DFT results

- Pb2HfNbO6 (P4/mmm), P4/mmm order with 67% unlike pairs: revTPSS (remark: doubtful: it includes the strain energy of another functional's geometry) relative energy E_rel (reference: Fm-3m ordering) -1.244 meV atom⁻¹
- CdCo3O4 (Pm): GGA-PBE (remark: not the ground state) volume per atom 13.0 Å3/atom
- IrCoNi2Si4 (Pm): GGA-PBEsol volume per atom 12.4 Å3/atom
- HfSnO4 (P-4m2), using the HfTiO4 cell parameters: HSE calculated band gap Eg 3.59 eV
- GeSi2N4 (Pm), +3% biaxial strain in the (001) plane: GGA-PBEsol directionally averaged hole effective mass (harmonic mean) 1.078 m₀, E_strained − E_unstrained 24.10 meV atom⁻¹, mean in-plane stress σ∥ (positive = tensile) 11.43 GPa
- orthorhombic CaHfO3 (Pnma), +1.5% biaxial strain parallel to (100), zero out-of-plane strain: HSE06@PBE calculated band gap Eg 6.40 eV
- SnGeSi4 (Cm), +1.6% uniaxial strain along [100]: r²SCAN (remark: doubtful: the gap is so narrow that the bands may be crossed or inverted) calculated band gap Eg 0.13 eV
- W2AuAl5 (P4/mmm), (001) biaxial strain, ε = +1.5%: GGA-PBE (remark: doubtful) density of states N(E) averaged over approximately EF ± 0.2 eV 0.201 states/eV per atom
- B3AlN2As2 (P3m1): LDA formation enthalpy -0.35 eV per atom
- MgO: GGA-PBE conduction-band effective mass 0.34 m₀
- W2MoReSe8 (Pm): optB88-vdW volume per atom 21.8 Å3/atom
- W3ZrSi5 (Cm): r²SCAN formation enthalpy -0.19 eV per atom